DFT results

Re2S5Te3W2 (P3m1) by rev-vdW-DF2 → volume 20.0 Å³ per atom